Q: What does RPBE//r²SCAN+rVV10 give for the reaction Al(PEt3)* + 3 F* → Al vacancy + AlF3(PEt3)(g) at a top Al atom (originally bonded to 3 F and 3 O) on fluorinated α-Al2O3 (0001) surface with an F coverage of 10.2 nm⁻² (1.37 nm² cell of a rebuilt version of the surface) (remark: not checked against measurements; the surface has many rebuilt forms, and lower ones may exist)?
A: The E_des of the etch product is 2.35 eV.